Simulation summary

* vacancy-ordered double perovskite cesium hexabromoplatinate, (110) surface plane, 3.8 Å film: PBE0@PBE electron affinity (EA) 3.83 eV
* sodium antimonite [C2/c], (001) surface plane, 8.7 Å film: DFT (LDA) electron affinity (EA) 3.19 eV
* Mg2SnSiN4 [I-4], (100) surface, 11.8 Å film: PBE+D3 electron affinity (EA) 4.77 eV
* MoSSe [P63mc], sheet, 2 layers: HSE06@PBE (remark: doubtful) electron affinity (EA) 3.23 eV